compound & symmetry & system & theory & remark & calculated E$_{gap}$ [eV] \\
\hline
BrFOSn$_2$ & Cmme, #67 & under +5.4% shear between [010] and [001] & r²SCAN+D3(BJ)-ATM & - & 1.95 \\
GaTaV & Imma, #74 & biaxially strained by +0.5% in the (100) plane & HSE12s & - & 0.00 \\
Al$_4$S$_2$SeTe & R3m, #160 & under 1 GPa & HSE06+D3(BJ) & - & 0.89 \\
Hg2ZnSe2Te & I-4m2 & - & LAK & doubtful: so small a gap may close between the k-points & 0.02 \\
ScTiRh & P-62m & - & HSE & - & 0.00 \\
MgSn$_5$Te$_6$ & C2/m, #12 & - & optB86b-vdW & doubtful: the gap is so narrow that the bands may be crossed or inverted & 0.13 \\
Ga$_4$N$_3$P & Pm$\bar{3}$m, #221 & - & HSE & - & 0.00 \\
Sn2PtS6 & P-3m1 & on the lattice of Sn2PtSe6 & HSE & - & 1.39 \\